Crystal, Symmetry, System, Theory, Remark, Result, experiment
Cu4 Hf1 Zn4, I4/mmm, "Li_Zn, 1 of 12 replaced", DFT (r2SCAN), -, lattice constant a 8.512 Å; lattice constant c 3.409 Å; mean distance from the doped site to its 12 nearest neighbours 2.715 Å; change in volume per atom -0.156 %, -
C6 Ta2 W1 Zr3, P1, -, DFT (PBEsol), -, lattice constant a 3.202 Å; lattice constant b 6.410 Å; lattice constant c 7.147 Å, -
Ba4 Ca1 F10, I4/m, -, hybrid DFT (HSE06), -, lattice constant a 9.578 Å; lattice constant c 6.074 Å, -
Fe2 Pt9 Zn1, P4/mmm, -, DFT (r2SCAN), -, lattice constant a 3.893 Å; lattice constant c 11.65 Å, -
Bi1 Ga1 Hf2 Ni2, Fdd2, "Se_Bi, 1 of 4 replaced", DFT (PBEsol), -, lattice constant a 8.420 Å; lattice constant b 8.430 Å; lattice constant c 11.90 Å; mean distance from the doped site to its 4 nearest neighbours 2.525 Å; change in volume per atom -2.135 %, -
Pd1 Rb2 Se2, Immm, -, DFT (r2SCAN), -, lattice constant a 3.806 Å; lattice constant b 7.666 Å; lattice constant c 10.15 Å; density 4.882 g/cm³; mean distance to the nearest neighbour 2.904 Å; shortest distance between two atoms 2.506 Å, -
Al12 Hf1 Zr11, Imm2, -, DFT (r2SCAN), -, lattice constant a 8.546 Å; lattice constant b 10.08 Å; lattice constant c 10.90 Å, -
Mg1 S2 Te1 Zn2, Imm2, "Cu_Mg, 1 of 5 replaced", DFT (r2SCAN), -, lattice constant a 3.914 Å; lattice constant b 4.059 Å; lattice constant c 17.41 Å; mean distance from the doped site to its 4 nearest neighbours 2.455 Å; change in volume per atom -2.078 %, -
Al3 In3 N8 Y2, P-4, -, DFT (r2SCAN), -, lattice constant a 4.838 Å; lattice constant c 9.558 Å, -
Ca1 Ge2 P2, R-3m, -, r²SCAN+rVV10, -, lattice constant a 3.810 Å; lattice constant c 24.35 Å, -
P1 S8 V4, F-43m, "Cr_V, 1 of 8 replaced", DFT (PBEsol), -, lattice constant a 9.424 Å; mean distance from the doped site to its 9 nearest neighbours 2.441 Å; change in volume per atom -0.482 %, -
zincblende zinc telluride, -, "C_Zn, 1 of 16 replaced", hybrid DFT (HSE06), -, lattice constant a 6.107 Å; mean distance from the doped site to its 4 nearest neighbours 2.437 Å; change in volume per atom -1.834 %, -
Al1 Co7, Fm-3m, "Ir_Co (next to 12 Co), 1 of 28 replaced", DFT (r2SCAN), -, lattice constant a 7.112 Å; mean distance from the doped site to its 12 nearest neighbours 2.548 Å; change in volume per atom 1.187 %, -
cubic calcium metasilicate perovskite, Pm-3m, "Sr_Ca, with 25% strontium", hybrid DFT (HSE06), -, lattice constant a 3.588 Å; mean distance from the doped site to its 12 nearest neighbours 2.556 Å; change in volume per atom 1.754 %, -
NiAl2O4 (nickel aluminum oxide), Fd-3m, -, DFT (PBEsol), -, lattice constant a 8.069 Å, a = 8.05 Å (spinel)
C1 Ge2 Si1, R3m, "Ga_Si (next to 3 C and 1 Si), with 25% gallium", DFT (r2SCAN), -, lattice constant a 3.582 Å; lattice constant c 36.76 Å; mean distance from the doped site to its 4 nearest neighbours 2.255 Å; change in volume per atom 1.999 %, -
phi-AgIn2, -, "Fe_Ag, 1 of 8 replaced", DFT (r2SCAN), -, lattice constant a 6.895 Å; lattice constant c 5.576 Å; mean distance from the doped site to its 10 nearest neighbours 2.863 Å; change in volume per atom -1.390 %, -
Ag1 In1 Zr6, Pm-3, "Mg_In, 1 of 4 replaced", DFT (r2SCAN), -, lattice constant a 5.592 Å; mean distance from the doped site to its 12 nearest neighbours 3.141 Å; change in volume per atom 0.135 %, -
Al2 Hf1 Ti3, P-3m1, "Pb_Al, 1 of 12 replaced", DFT (r2SCAN), -, lattice constant a 4.621 Å; lattice constant c 5.673 Å; mean distance from the doped site to its 11 nearest neighbours 2.958 Å; change in volume per atom 1.334 %, -
KMnCl3 (potassium manganese chloride), P4/mbm, -, hybrid DFT (HSE06), not the ground state, lattice constant a 7.014 Å; lattice constant c 5.140 Å; density 2.632 g/cm³; mean distance to the nearest neighbour 2.681 Å; shortest distance between two atoms 2.535 Å, KMnCl3 (tetragonal perovskite): density 2.67 g/cm³ (flotation in toluene)
FeGe2 (iron digermanide), I4/mcm, "Sn_Fe, 1 of 8 replaced", DFT (r2SCAN), -, lattice constant a 6.063 Å; lattice constant c 5.046 Å; mean distance from the doped site to its 10 nearest neighbours 2.776 Å; change in volume per atom 7.594 %, -
C6 Ti5 Zr1, C2/m, "P_C (site 1 of 2), 1 of 18 replaced", DFT (r2SCAN), -, lattice constant a 5.444 Å; lattice constant b 9.422 Å; lattice constant c 5.436 Å; mean distance from the doped site to its 6 nearest neighbours 2.352 Å; change in volume per atom 2.737 %, -
orthorhombic ZnSiN2, Pna21, "Mn substituting for Si, 1 in 8", hybrid DFT (HSE06), -, lattice constant a 5.311 Å; lattice constant b 6.259 Å; lattice constant c 5.024 Å; mean distance from the doped site to its 4 nearest neighbours 1.853 Å; change in volume per atom 1.377 %, -
C54 RuAl2, -, "Zn_Ru, 1 of 8 replaced", DFT (r2SCAN), -, lattice constant a 4.699 Å; lattice constant b 8.013 Å; lattice constant c 8.895 Å; mean distance from the doped site to its 10 nearest neighbours 2.680 Å; change in volume per atom 1.544 %, -